Computed values

r2SCAN+rVV10 run on BaLa₅Bi₆ intermetallic [C2/m, #12] (remark: metallic, and in good metals electrons carry most of the heat) finished: bulk over shear modulus = 2.18, longitudinal sound speed = 3.16 km/s, transverse sound speed = 1.69 km/s, mean sound speed = 1.88 km/s, Debye temperature = 168 K, minimum lattice thermal conductivity = 0.32 W/(m K)
r2SCAN meta-GGA run on La₂RhPtZn₄ intermetallic [Amm2, #38] (remark: metallic, and in good metals electrons carry most of the heat) finished: bulk over shear modulus = 3.40, longitudinal sound speed = 3.51 km/s, transverse sound speed = 1.61 km/s, mean sound speed = 1.82 km/s, Debye temperature = 199 K, minimum lattice thermal conductivity = 0.51 W/(m K)